Calculated properties

formula  space group  system  functional  remark  result
Mg2HfGeO6  R3  -  PW91  doubtful  hole effective mass (harmonic mean over directions) 1.740 m₀
GaInPAs  #24  -1.5% strain along [010], no Poisson relaxation  PBEsol  -  calculated energy gap 0.42 eV
Hf3C2  #194  at 3 gigapascals  rVV10  -  calculated energy gap 0.00 eV
Pd6LiNa  #12  +2% (001) biaxial strain  r2SCAN  -  maximum distance from Li to its first-shell neighbors 2.864 Å; lattice strain perpendicular to the (001) planes -2.528 %
OsNbLi2O6  #146  -0.8% (0001) biaxial strain  SevenNet-0 (machine-learned potential)  -  ΔE vs. the undeformed cell 0.712 meV atom⁻¹; mean in-plane stress σ∥ (positive = tensile) -1.332 GPa
Ni3CoGe2Si2  #6  -  SevenNet-0 (machine-learned potential)  -  formation energy per atom -0.41 eV atom⁻¹
AlGa3N4  #215  under biaxial strain of +2% in the (001) plane, other dimensions fixed  PBEsol  without LO-TO splitting  top zone-centre optical mode 661 cm⁻¹
Bi3Mg2Ba3  #115  at 3 gigapascals  PBE+D3  doubtful: the average over energy may be far from the value at the Fermi level itself, and can even change the other way  average DOS within approximately ±0.2 eV of the Fermi level 0.348 states/eV per atom